DFT results

w-AlN, nickel interstitial
functional: HSE06
remark: a lower state may be missing; less sure for a partly filled d or f shell; a charge may not be stable; the host's gap may be too narrow; this method missed its lab check
transition level above valence band (0/-2): 5.53 eV
transition level below conduction band (0/-2): 0.07 eV

zinc-blende GeSi, germanium-site tungsten
functional: G0W0 from r²SCAN + r²SCAN relaxation energies
remark: spin-orbit coupling matters here, and is left out; less sure for a partly filled d or f shell; a charge may not be stable; not converged with the cell's size; not checked against measurements
transition level above valence band (-1/-2): 1.16 eV

CuAu-I ordered InGaAs2, pair made of a missing arsenic atom and a missing gallium atom, ordered phase of the alloy, minimum-energy defect configuration at each q
functional: HSE06
remark: not checked against measurements
transition level above valence band (0/-2): 0.45 eV
pressure coefficient of the transition level's height above the valence band (0/-2): -93 meV/GPa
pressure coefficient of the transition level's depth below the conduction band (0/-2): 197 meV/GPa

NH2 substituting for Se in freestanding monolayer 2H-MoSe2
functional: rev-vdW-DF2
remark: such values missed their lab check
transition level above valence band (+1/0): 0.98 eV
transition level below conduction band (+1/0): 0.52 eV
transition level relative to the vacuum level (+1/0): -4.56 eV
transition level above valence band (0/-1): 1.47 eV
transition level below conduction band (0/-1): 0.03 eV
transition level relative to the vacuum level (0/-1): -4.07 eV

rutile SnO2 [No. 136], platinum interstitial
functional: r²SCAN with HSE06 band edges
remark: a lower state may be missing; spin-orbit coupling matters here, and is left out; less sure for a partly filled d or f shell; an unsure finite-size correction; a charge may not be stable; the host's gap may be too narrow
transition level above valence band (+4/+3): 1.51 eV
transition level below conduction band (+4/+3): 1.34 eV
transition level above valence band (+3/+2): 1.62 eV
transition level below conduction band (+3/+2): 1.23 eV

ruthenium interstitial in amorphous Hf2Si2O5N2, averaged over cells with only the lowest-energy site of each counted
functional: PBEsol on r²SCAN geometries
remark: not checked against measurements; a learned potential made the glass; this method may prefer other sites
transition level above valence band (+4/+2): 0.42 eV
transition level above valence band (+2/+1): 1.20 eV

GeSi3 [P-4m2], vanadium (V, which isn't a vacancy) on Ge's site, an ordered alloy
functional: HSE06
remark: less sure for a partly filled d or f shell; this method missed its lab check
transition level above valence band (0/-1): 0.10 eV
transition level below conduction band (0/-1): 0.83 eV

corundum-type Ga2O3, oxygen-site phosphorus
functional: r²SCAN with HSE06 band edges
remark: an unsure finite-size correction; a charge may not be stable; the host's gap may be too narrow; this method missed its lab check
transition level above valence band (+5/+4): 2.39 eV
transition level below conduction band (+5/+4): 2.25 eV
transition level above valence band (+4/+3): 2.59 eV
transition level below conduction band (+4/+3): 2.05 eV

zinc-blende BP, boron-site magnesium
functional: G0W0 from r²SCAN + r²SCAN relaxation energies
remark: not converged with the cell's size; not checked against measurements
transition level above valence band (0/-1): 0.65 eV

zinc-blende AlAs [No. 216], copper interstitial
functional: r²SCAN with HSE06 band edges
remark: a lower state may be missing; less sure for a partly filled d or f shell; a charge may not be stable
transition level above valence band (+1/0): 2.02 eV
transition level below conduction band (+1/0): 0.06 eV
transition level above valence band (0/-1): 2.05 eV
transition level below conduction band (0/-1): 0.04 eV

an extra Cu atom in amorphous La2Si2O7, mean over cells' lowest sites
functional: PBEsol on r²SCAN geometries
remark: not checked against measurements; a learned potential made the glass
transition level above valence band (+2/+1): 1.27 eV
transition level above valence band (+1/-1): 3.17 eV

diamond-cubic Ge [No. 227], pair made of substitutional gallium and the vacancy, overall spin moment 1 μB when the defect charge is -2, 0 μB when it is -3
functional: HISS
remark: this method missed its lab check
transition level above valence band (-2/-3): 0.78 eV
transition level below conduction band (-2/-3): 0.28 eV

3C-SiC [No. 216], silicon-site rhenium
functional: r²SCAN with HSE06 band edges
remark: spin-orbit coupling matters here, and is left out; less sure for a partly filled d or f shell; a charge may not be stable; an unsure finite-size correction
transition level above valence band (+3/+2): 0.05 eV
transition level below conduction band (+3/+2): 2.17 eV

HfSiO4 [I41/amd], vacancy of O, net spin 1 μB at charge +1 and 0 μB at charge 0
functional: HSE06
remark: one charge is never the lowest (negative U)
transition level above valence band (+1/0): 3.05 eV
transition level below conduction band (+1/0): 4.19 eV

HfO2 [No. 29], pair made of oxygen-site nitrogen and hafnium-site silicon, energetically preferred configuration in each charge state
functional: r2SCAN
remark: its two charges lie on unlike sites or axes; not checked against measurements
transition level above valence band (+1/-1): 1.48 eV
pressure coefficient of the transition level's height above the valence band (+1/-1): 5 meV/GPa
pressure coefficient of the transition level's depth below the conduction band (+1/-1): 6 meV/GPa

Dy2O3 [No. 206], arsenic interstitial
functional: HSE06
remark: a lower state may be missing; an unsure finite-size correction; the host's gap may be too narrow; this method missed its lab check; 4f levels left out
transition level above valence band (+5/+3): 0.87 eV
transition level below conduction band (+5/+3): 4.61 eV

beta-Si3N4, silicon-site iridium
functional: DD-RSH-CAM
remark: spin-orbit coupling matters here, and is left out; less sure for a partly filled d or f shell; an unsure finite-size correction; the carriers may be the host's own; a charge may not be stable
transition level above valence band (-4/-5): 6.23 eV
transition level below conduction band (-4/-5): 0.65 eV

free-standing 1T-PtSe2 monolayer with Sn at the Se site
functional: rev-vdW-DF2
remark: such values missed their lab check
transition level above valence band (+1/0): 0.17 eV
transition level below conduction band (+1/0): 1.13 eV
transition level relative to the vacuum level (+1/0): -5.69 eV
transition level above valence band (0/-1): 0.98 eV
transition level below conduction band (0/-1): 0.32 eV
transition level relative to the vacuum level (0/-1): -4.88 eV

S-substitutional P in freestanding ML 2H-MoS2
functional: rev-vdW-DF2
remark: such values missed their lab check
transition level above valence band (+1/0): -0.35 eV
transition level below conduction band (+1/0): 2.08 eV
transition level relative to the vacuum level (+1/0): -6.51 eV
transition level above valence band (0/-1): 0.53 eV
transition level below conduction band (0/-1): 1.19 eV
transition level relative to the vacuum level (0/-1): -5.63 eV

beta-YF3, yttrium-site tin
functional: r²SCAN with HSE06 band edges
remark: the carriers may be the host's own; a charge may not be stable; the host's gap may be too narrow; this method missed its lab check
transition level above valence band (-1/-2): 9.25 eV
transition level below conduction band (-1/-2): 1.00 eV
transition level above valence band (-2/-3): 9.53 eV
transition level below conduction band (-2/-3): 0.72 eV

cubic Y2O3, hydrogen interstitial
functional: DD-RSH-CAM
remark: a lower state may be missing; the host's gap may be too wide; this method missed its lab check
transition level above valence band (+1/-1): 4.59 eV
transition level below conduction band (+1/-1): 2.49 eV

C on Cl's site in free-standing monolayer BiOCl
functional: rev-vdW-DF2
remark: the same atoms are lower as another defect; one charge is never the lowest in HSE06 (negative U); such values missed their lab check
transition level above valence band (0/-1): 1.73 eV
transition level below conduction band (0/-1): 1.02 eV
transition level relative to the vacuum level (0/-1): -5.93 eV

wurtzite BeO [P63mc], Cl on O's site
functional: r²SCAN with HSE06 band edges
remark: a charge may not be stable; the host's gap may be too narrow; the carriers probably lie mostly on the host's atoms; this method missed its lab check
transition level above valence band (+1/0): 8.46 eV
transition level below conduction band (+1/0): 1.11 eV
transition level above valence band (0/-1): 8.48 eV
transition level below conduction band (0/-1): 1.09 eV

InGaZnO4 [No. 10], oxygen-site selenium, ordered cation arrangement, O site bonded to 1 Ga and 3 In at 2.15 Å on average, net magnetization 0 μB (q = +4), 1 μB (q = +3)
functional: HSE06
remark: it has rearranged away from the named sites; one charge is never the lowest (negative U); an unsure charge correction
transition level above valence band (+4/+3): 1.71 eV
transition level below conduction band (+4/+3): 1.31 eV